compound, symmetry, system, method, result
AgMg2F5, Cmcm, 300 K, DFT-r2SCAN, lattice contribution to the thermal conductivity parallel to a 4.4 W/m·K; κ_L along b 3.1 W/m·K; phonon thermal conductivity parallel to c 3.4 W/m·K
Ho2SiO4S, Pbcm, -, DFT-r2SCAN, static ε_r 15.7